{"formula": "orthorhombic titanium disilicide (TiSi2)", "sg": "Fddd", "case": "C54 cell with b < a < c, fully relaxed shear deformation in the (011)[01-1] slip system", "xc": "r²SCAN", "remark": "past the first instability in r2SCAN", "true shear stress (at 21% shear strain) [GPa]": 21.8, "true shear stress (at 24.5% shear strain) [GPa]": 22.6, "true shear stress (at 28% shear strain) [GPa]": 22.4, "true shear stress (at 31.5% shear strain) [GPa]": 21.8}
{"formula": "cubic aluminum (Al)", "sg": "Fm-3m", "case": "shear plane (110), shear direction [1-10], remaining stresses zero", "xc": "RPBE", "true shear stress (at 1.4% shear strain) [GPa]": 0.35, "true shear stress (at 3.5% shear strain) [GPa]": 0.88, "true shear stress (at 7% shear strain) [GPa]": 1.79, "true shear stress (at 10.5% shear strain) [GPa]": 2.66, "true shear stress (at 14% shear strain) [GPa]": 3.52, "true shear stress (at 17.5% shear strain) [GPa]": 4.45}
{"formula": "cubic silicon (Si)", "sg": "Fd-3m", "case": "shear plane (001), shear direction [100], remaining stresses zero", "xc": "GGA-PBEsol", "true shear stress (at 1.4% shear strain) [GPa]": 1.03, "true shear stress (at 3.5% shear strain) [GPa]": 2.58, "true shear stress (at 7% shear strain) [GPa]": 4.99, "true shear stress (at 10.5% shear strain) [GPa]": 6.97, "true shear stress (at 14% shear strain) [GPa]": 8.65, "true shear stress (at 17.5% shear strain) [GPa]": 10.0}
{"formula": "cubic calcium fluoride (CaF2)", "sg": "Fm-3m", "case": "CaF2-type, under pure shear stress on (111) along [11-2]", "xc": "r²SCAN", "true shear stress (at 1.4% shear strain) [GPa]": 0.69, "true shear stress (at 3.5% shear strain) [GPa]": 1.73, "true shear stress (at 7% shear strain) [GPa]": 3.46, "true shear stress (at 10.5% shear strain) [GPa]": 5.18, "true shear stress (at 14% shear strain) [GPa]": 6.80}
{"formula": "cubic germanium (Ge)", "sg": "Fd-3m", "case": "(111)[11-2] shear with a fixed superimposed hydrostatic pressure of 4 GPa, other stresses relaxed to their hydrostatic values, stress and strain in excess of the hydrostatic preload", "xc": "GGA-PBEsol", "true shear stress (at 21% shear strain) [GPa]": 4.47, "true shear stress (at 24.5% shear strain) [GPa]": 4.35}
{"formula": "Ir", "sg": "Fm-3m", "case": "in shear on (001) along [100], other stresses relaxed", "xc": "GGA-PBEsol", "true shear stress (at 1.4% shear strain) [GPa]": 3.96, "true shear stress (at 3.5% shear strain) [GPa]": 9.76, "true shear stress (at 7% shear strain) [GPa]": 18.6, "true shear stress (at 10.5% shear strain) [GPa]": 25.4}
{"formula": "TiN", "sg": "Fm-3m", "case": "in shear on (001) along [110], other stresses relaxed", "xc": "GGA-PBEsol", "true shear stress (at 1.4% shear strain) [GPa]": 2.47, "true shear stress (at 3.5% shear strain) [GPa]": 6.12, "true shear stress (at 7% shear strain) [GPa]": 12.0, "true shear stress (at 10.5% shear strain) [GPa]": 17.7, "true shear stress (at 14% shear strain) [GPa]": 23.3, "true shear stress (at 17.5% shear strain) [GPa]": 28.3}
{"formula": "AlN", "sg": "P63mc", "case": "ordered alloy with Mn on 1 of 8 Al sites, wurtzite structure, neutral Al7MnN8 cell of symmetry P3m1, in shear on (10-10) along [-12-10], other stresses relaxed", "xc": "r²SCAN", "true shear stress (at 1.4% shear strain) [GPa]": 1.08, "true shear stress (at 3.5% shear strain) [GPa]": 2.88, "true shear stress (at 7% shear strain) [GPa]": 6.32, "true shear stress (at 10.5% shear strain) [GPa]": 9.51, "true shear stress (at 14% shear strain) [GPa]": 12.2, "true shear stress (at 17.5% shear strain) [GPa]": 14.0}
{"formula": "hexagonal tantalum nitride (TaN)", "sg": "P-6m2", "case": "WC prototype, fully relaxed shear in the (10-11)[-12-10] slip system", "xc": "GGA-PBEsol", "true shear stress (at 19.2% shear strain) [GPa]": 31.2, "true shear stress (at 21% shear strain) [GPa]": 29.9}
{"formula": "hexagonal ruthenium (Ru)", "sg": "P63/mmc", "case": "shear plane (10-10), shear direction [0001], remaining stresses zero", "xc": "GGA-PBEsol", "true shear stress (at 14% shear strain) [GPa]": 19.8, "true shear stress (at 14.9% shear strain) [GPa]": 19.2, "true shear stress (at 15.8% shear strain) [GPa]": 17.6, "true shear stress (at 17.5% shear strain) [GPa]": 10.8}
{"formula": "cubic niobium (Nb)", "sg": "Im-3m", "case": "shear plane (123), shear direction [11-1], remaining stresses zero", "xc": "r²SCAN", "remark": "the structure may change to another form before the highest stress", "true shear stress (at 1.92% shear strain) [GPa]": 0.35, "true shear stress (at 2.4% shear strain) [GPa]": 0.34, "true shear stress (at 3.5% shear strain) [GPa]": 0.71, "true shear stress (at 7% shear strain) [GPa]": 1.99, "true shear stress (at 10.5% shear strain) [GPa]": 3.22, "true shear stress (at 14% shear strain) [GPa]": 4.91}
{"formula": "cubic boron nitride (BN)", "sg": "F-43m", "case": "shear plane (111), shear direction [11-2], remaining stresses zero", "xc": "RPBE", "true shear stress (at 1.4% shear strain) [GPa]": 4.60, "true shear stress (at 3.5% shear strain) [GPa]": 11.2, "true shear stress (at 7% shear strain) [GPa]": 21.4, "true shear stress (at 10.5% shear strain) [GPa]": 30.5, "true shear stress (at 14% shear strain) [GPa]": 38.5, "true shear stress (at 17.5% shear strain) [GPa]": 45.4}
{"formula": "cubic gallium arsenide (GaAs)", "sg": "F-43m", "case": "shear plane (111), shear direction [11-2], remaining stresses zero", "xc": "RPBE", "true shear stress (at 42% shear strain) [GPa]": 5.05}
{"formula": "cubic cobalt disilicide (CoSi2)", "sg": "Fm-3m", "case": "CaF2-type, under pure shear stress on (111) along [-1-12]", "xc": "r²SCAN", "remark": "past the peak, where the crystal may have given way; past the first instability in r2SCAN", "true shear stress (at 42.9% shear strain) [GPa]": 20.7}
{"formula": "cubic copper (Cu)", "sg": "Fm-3m", "case": "shear plane (110), shear direction [001], remaining stresses zero", "xc": "GGA-PBEsol", "remark": "past the first instability in r2SCAN", "true shear stress (at 21% shear strain) [GPa]": 15.6, "true shear stress (at 24.5% shear strain) [GPa]": 16.7, "true shear stress (at 28% shear strain) [GPa]": 16.9, "true shear stress (at 29.8% shear strain) [GPa]": 16.6, "true shear stress (at 31.5% shear strain) [GPa]": 16.1}
{"formula": "Rh", "sg": "Fm-3m", "case": "in shear on (110) along [001], other stresses relaxed", "xc": "GGA-PBEsol", "true shear stress (at 1.4% shear strain) [GPa]": 3.00, "true shear stress (at 3.5% shear strain) [GPa]": 7.42, "true shear stress (at 7% shear strain) [GPa]": 14.5, "true shear stress (at 10.5% shear strain) [GPa]": 20.8}
{"formula": "cubic indium phosphide (InP)", "sg": "F-43m", "case": "shear plane (111), shear direction [-1-12], remaining stresses zero", "xc": "RPBE", "true shear stress (at 21% shear strain) [GPa]": 5.95, "true shear stress (at 24.5% shear strain) [GPa]": 6.72, "true shear stress (at 28% shear strain) [GPa]": 7.25}
{"formula": "Si3N4", "sg": "P63/m", "case": "β-Si3N4-type structure, in shear on (10-10) along [-12-10], other stresses relaxed", "xc": "GGA-PBEsol", "true shear stress (at 21% shear strain) [GPa]": 20.9, "true shear stress (at 24.5% shear strain) [GPa]": 23.7}
{"formula": "cubic aluminum arsenide (AlAs)", "sg": "F-43m", "case": "shear plane (111), shear direction [11-2], remaining stresses zero", "xc": "RPBE", "true shear stress (at 42% shear strain) [GPa]": 5.50, "true shear stress (at 45.5% shear strain) [GPa]": 5.22}
{"formula": "gallium nitride (GaN)", "sg": "P63mc", "case": "ordered alloy with Cd substituting for 1 of 8 Ga atoms, wurtzite, charge-neutral Ga7CdN8 supercell, space group P3m1, (10-10)[-12-10] shear, other stress components relaxed", "xc": "GGA-PBEsol", "true shear stress (at 21% shear strain) [GPa]": 13.9, "true shear stress (at 24.5% shear strain) [GPa]": 14.7, "true shear stress (at 26.2% shear strain) [GPa]": 14.7, "true shear stress (at 28% shear strain) [GPa]": 14.0}
{"formula": "cubic STO (SrTiO3)", "sg": "Pm-3m", "case": "cubic perovskite structure, relaxed shear deformation along [001] on (110)", "xc": "GGA-PBEsol", "remark": "in r2SCAN the structure is unstable, or nearly so, even before it's strained", "true shear stress (at 1.4% shear strain) [GPa]": 1.60, "true shear stress (at 3.5% shear strain) [GPa]": 4.00, "true shear stress (at 7% shear strain) [GPa]": 8.01, "true shear stress (at 10.5% shear strain) [GPa]": 12.0, "true shear stress (at 14% shear strain) [GPa]": 16.0, "true shear stress (at 17.5% shear strain) [GPa]": 19.9}
{"formula": "monoclinic gallium(III) oxide (Ga2O3)", "sg": "C2/m", "case": "beta gallium oxide type, a longest, b shortest, beta = 104 deg, shear loading on (100) parallel to [010], all other strains free to relax", "xc": "r²SCAN", "true shear stress (at 1.4% shear strain) [GPa]": 1.45, "true shear stress (at 3.5% shear strain) [GPa]": 3.61, "true shear stress (at 7% shear strain) [GPa]": 7.14, "true shear stress (at 10.5% shear strain) [GPa]": 10.5, "true shear stress (at 12.2% shear strain) [GPa]": 12.1, "true shear stress (at 14% shear strain) [GPa]": 13.6}
{"formula": "rhombohedral lithium tantalate (LiTaO3)", "sg": "R3c", "case": "LiNbO3 prototype, fully relaxed shear in the (01-12)[01-1-1] slip system", "xc": "GGA-PBEsol", "true shear stress (at 1.4% shear strain) [GPa]": 1.12, "true shear stress (at 3.5% shear strain) [GPa]": 2.77, "true shear stress (at 7% shear strain) [GPa]": 5.40, "true shear stress (at 10.5% shear strain) [GPa]": 7.81, "true shear stress (at 12.2% shear strain) [GPa]": 8.91, "true shear stress (at 14% shear strain) [GPa]": 9.79}
{"formula": "rhombohedral aluminum oxide (Al2O3)", "sg": "R-3c", "case": "α-Al2O3 structure type, shear plane (01-12), shear direction [01-1-1], other σ_ij = 0", "xc": "r²SCAN", "true shear stress (at 21% shear strain) [GPa]": 35.3, "true shear stress (at 24.5% shear strain) [GPa]": 38.9, "true shear stress (at 28% shear strain) [GPa]": 37.5}
{"formula": "cubic platinum (Pt)", "sg": "Fm-3m", "case": "shear plane (111), shear direction [11-2], remaining stresses zero", "xc": "RPBE", "remark": "so low a stress is rough, and there may be a later peak; sensitive to the electronic smearing", "true shear stress (at 1.4% shear strain) [GPa]": 0.55, "true shear stress (at 3.5% shear strain) [GPa]": 1.08, "true shear stress (at 4.4% shear strain) [GPa]": 1.19, "true shear stress (at 5.2% shear strain) [GPa]": 1.22, "true shear stress (at 6.1% shear strain) [GPa]": 1.19, "true shear stress (at 7% shear strain) [GPa]": 1.13}
{"formula": "orthorhombic nickel monosilicide (NiSi)", "sg": "Pnma", "case": "MnP structure with b < a < c, sheared on the (001) plane in the [010] direction, remaining stresses relaxed to zero", "xc": "GGA-PBEsol", "remark": "not well converged with the k-mesh, so an early peak may not be real", "true shear stress (at 1.4% shear strain) [GPa]": 1.64, "true shear stress (at 3.5% shear strain) [GPa]": 4.04, "true shear stress (at 7% shear strain) [GPa]": 7.36, "true shear stress (at 8.8% shear strain) [GPa]": 8.30, "true shear stress (at 10.5% shear strain) [GPa]": 8.70, "true shear stress (at 11.4% shear strain) [GPa]": 8.63}
{"formula": "cubic silver (Ag)", "sg": "Fm-3m", "case": "shear plane (110), shear direction [1-10], remaining stresses zero", "xc": "r²SCAN", "remark": "so low a stress is rough, and there may be a later peak", "true shear stress (at 1.4% shear strain) [GPa]": 0.20, "true shear stress (at 3.5% shear strain) [GPa]": 0.49, "true shear stress (at 7% shear strain) [GPa]": 0.93, "true shear stress (at 10.5% shear strain) [GPa]": 1.25, "true shear stress (at 12.2% shear strain) [GPa]": 1.34, "true shear stress (at 14% shear strain) [GPa]": 1.37}
{"formula": "Ta", "sg": "Im-3m", "case": "under a constant hydrostatic pressure of 8 GPa, in shear on (112) along [-1-11], other stresses relaxed, stress and strain counted from the hydrostatic state", "xc": "RPBE", "remark": "past the first instability in r2SCAN", "true shear stress (at 17.5% shear strain) [GPa]": 6.79, "true shear stress (at 19.4% shear strain) [GPa]": 6.86, "true shear stress (at 21% shear strain) [GPa]": 6.82, "true shear stress (at 22.8% shear strain) [GPa]": 6.60, "true shear stress (at 24.5% shear strain) [GPa]": 6.10}
{"formula": "trigonal silica (SiO2)", "sg": "P3121", "case": "α-quartz type, relaxed shear deformation along [2-1-10] on (01-11)", "xc": "RPBE", "remark": "the indices depend on the axes' setting, which may be turned 180° about c from the usual one", "true shear stress (at 21% shear strain) [GPa]": 10.4, "true shear stress (at 24.5% shear strain) [GPa]": 12.4, "true shear stress (at 28% shear strain) [GPa]": 14.1, "true shear stress (at 30.3% shear strain) [GPa]": 14.6, "true shear stress (at 31.5% shear strain) [GPa]": 14.5, "true shear stress (at 32.4% shear strain) [GPa]": 14.2}
{"formula": "tetragonal molybdenum disilicide (MoSi2)", "sg": "I4/mmm", "case": "C11b-type, sheared along [110] on the (001) plane, remaining stresses relaxed to zero", "xc": "r²SCAN", "true shear stress (at 21% shear strain) [GPa]": 35.5, "true shear stress (at 24.5% shear strain) [GPa]": 36.5, "true shear stress (at 26.2% shear strain) [GPa]": 35.9, "true shear stress (at 28% shear strain) [GPa]": 32.1}
{"formula": "Fe", "sg": "Im-3m", "case": "in shear on (112) along [-1-11], other stresses relaxed", "xc": "GGA-PBEsol", "remark": "functionals differ widely for this metal", "true shear stress (at 1.4% shear strain) [GPa]": 1.23, "true shear stress (at 3.5% shear strain) [GPa]": 2.93, "true shear stress (at 7% shear strain) [GPa]": 5.42, "true shear stress (at 10.5% shear strain) [GPa]": 7.26, "true shear stress (at 14% shear strain) [GPa]": 8.22, "true shear stress (at 17.5% shear strain) [GPa]": 8.76}
{"formula": "Au", "sg": "Fm-3m", "case": "in shear on (111) along [-1-12], other stresses relaxed", "xc": "RPBE", "remark": "past the first instability in r2SCAN", "true shear stress (at 10.5% shear strain) [GPa]": 1.41, "true shear stress (at 14% shear strain) [GPa]": 1.56, "true shear stress (at 16.2% shear strain) [GPa]": 1.58, "true shear stress (at 17.5% shear strain) [GPa]": 1.58, "true shear stress (at 19.2% shear strain) [GPa]": 1.54, "true shear stress (at 21% shear strain) [GPa]": 1.46}